Computed values

r2SCAN meta-GGA gives monoclinic Mg3Zn4CdS8 in Pm (remark: doubtful: it includes the strain energy of another functional's geometry) a ΔE_mix vs. Pm Mg3Zn5S8 and Pm Mg3Cd5S8 of 5.827 meV per atom.